{"formula": "gallium(III) nitride", "sg": "P63/mmc", "xc": "vdW-DF3-opt1", "E − EWZ [meV per atom]": 589.3}